* Ca(BH4)2 (P42/m): r2SCAN hole Fröhlich coupling constant 5.05, hole polaron stabilization energy 210 meV, m_pol (holes) 4.5 m0, mean longitudinal optical phonon energy 39 meV